Simulation summary

When a (011)-oriented Ni2GaSi3 surface (C2221) (without spin polarization) is calculated with r²SCAN, the surface energy is 1.49 J/m^2.

When MgAu2HfO4 (P2/m) is calculated with r²SCAN, the volume is 13.6 Å^3/atom.